[PBEsol on HSE06 geometries] 3C-SiC, substitutional Ni impurity at the Si site, 3C polytype, charge +1, spin 1/2, about C3v symmetry, nucleus: Si with 4 C at 1.87 to 1.89 Å, 3.13 Å from the atom with the most spin, mean of 3 alike: ∫(ρ↑ − ρ↓) dV over the atom's Voronoi cell = 0.015 electrons
[r²SCAN] IrO2 (space group P42/mnm), Ge migration by the vacancy mechanism, on Ir's site, paired with a vacancy of Ir (remark: not checked against measurements): Eb(solute–vacancy), with Eb > 0 for attraction = 0.00 eV
[harmonic transition-state theory on r²SCAN+rVV10//rev-vdW-DF2] the reaction hfac* + N2H4* → Hhfac* + NH2NH* on Rh(100), Hhfac: hexafluoroacetylacetone (enol), hfac: hexafluoroacetylacetonate (remark: the same calculation in rev-vdW-DF2 missed its lab check on barriers; a lower minimum lies just before the saddle): log₁₀(k1/s⁻¹), forward step, per site with θ = 1 for each adsorbed reactant, T = 200 °C = 12.4, log₁₀(k1/s⁻¹), forward step, per site with θ = 1 for each adsorbed reactant, T = 300 °C = 12.3, log₁₀(k1/s⁻¹), forward step, per site with θ = 1 for each adsorbed reactant, T = 400 °C = 12.3
[r²SCAN+rVV10//rev-vdW-DF2] the reaction SiH2I2* → SiHI2* + H* on Ni/Si-terminated NiSi(111) precovered with 8.6 CO per nm², 1.16 nm² cell (remark: not checked against measurements; the surface itself rearranges; it may split as it lands; the layer rearranges into a higher form than its reference, and a lower one may exist): ΔE_rxn (species adsorbed separately) = 0.56 eV
[r²SCAN + Landauer transport] the bcc Mo(001) / 45.3 O atoms per nm² / bcc Mo(001) junction, listed from the bottom up, close-packed rows parallel (remark: this method missed its lab check on sharp joins of pure metals; an idealized interface; a lower electronic state may exist; a lower structure may exist): RA of the spin-up channel alone = 39.4 fΩ m², RA of the spin-down channel alone = 22.0 fΩ m²
[DLPNO-CCSD(T)/CBS//B3LYP-D4 plus ωB97M-V/SMD solvation] aqueous cleavage of the Si-C bond of SiF3-CH=CH2 (a cluster model of a low-k film, as made or after a plasma) by acid hydrolysis with H3O⁺, 3 further explicit waters, etchant at 1 mol/L, associative path (remark: this method missed its lab check; probably too high, as the hydronium must stay beside the bond): ΔG‡ at 25 °C (maximum rise in G from the reactants or any prior minimum) = 165.0 kJ/mol, log10(k_Eyring/s⁻¹) per bond at 25 °C with 1 mol/L etchant = -16.1
[r²SCAN on HSE06 geometries] beta-Si3N4 (space group No. 176), B-Si pair (B_Si–Si_N), charge +1, spin 1/2, on the N site with 3 Si at a mean 1.73 Å, about C1 symmetry, nucleus: Si with 3 N at 1.70 to 1.73 Å and 1 Si at 2.21 Å, 2.21 Å from the atom with the most spin (remark: the isotropic part lacks core polarization): isotropic HFCC of ²⁹Si = -24.8 MHz, ²⁹Si anisotropic HFCC A_aniso (A∥ = A_iso + 2A_aniso) = -3.35 MHz
[HSE06] ZrSiO4 (space group I41/amd), P on Si's site, charge 0, spin 1/2, about Cs symmetry, nucleus: Zr with 8 O at 2.19 to 2.33 Å, with the most spin (remark: hardly checked against measurements for such a metal; this charge is never the stable one; much of the isotropic part may be the PAW potential's error; the isotropic part is numerically unsure by about 3 MHz; the orbital term is left out, and may be large; the isotropic part lacks core polarization): smallest-magnitude principal value of the ⁹¹Zr hyperfine tensor = 134 MHz, ⁹¹Zr principal hyperfine coupling constant of intermediate magnitude = 134 MHz, ⁹¹Zr principal hyperfine coupling constant of largest magnitude = 216 MHz
[DD-r²SCAN] diamond-cubic Ge (space group Fd-3m), Si on Ge's site next to interstitial H, net spin 0 μB at charge +1 and 1 μB at charge 0 (remark: one charge is never the lowest (negative U)): (1+/0) charge transition level above the VBM = 0.56 eV, (1+/0) charge transition level below the CBM = 0.14 eV
[ωB97M-V//ωB97X-D3(BJ)] the gas-phase dissociative electron attachment e⁻ + PtMe3(NH2) → PtMe2(NH2) + CH3⁻ (remark: not checked against measurements): 0 K thermochemical threshold energy = 1.93 eV
[PBEsol] a 5-atom Au cluster on α-cristobalite SiO2(101) with 2.4 OSiMe3 and 2.4 OH per nm², unreacted with the surface (remark: the same calculation in r2SCAN+rVV10 missed its lab check; may include a change of the surface itself; an atom lies within the surface; the flat form isn't level): flat-lying to heaped or upright conversion energy = -0.01 eV
[r²SCAN+rVV10] bare AlN(10-10), band of the antisymmetric C-H stretch of CH3 bonded to N (the highest in wavenumber of 3 such; one mode per cell) at the reacting site after the step Hf(NMe2)4 → Hf(NMe2)3* + NMe2*, 0.9 nm² cell (remark: not checked against measurements; the product may have lower forms): IR intensity per cell with the field normal to the surface = 0.0 km/mol